First-principles data

Crystal, Case, Functional, "Distance from the Hf atom to its nearest neighbour, S (charge -1) [Å]", Displacement of the Hf atom from the lattice site (charge -1) [Å], "Distance from the Hf atom to its nearest neighbour, S (charge -2) [Å]", Displacement of the Hf atom from the lattice site (charge -2) [Å]
rhombohedral MoS2, Mo-site Hf (HfMo), DD-RSH-CAM, 2.49, 0.01, 2.49, 0.00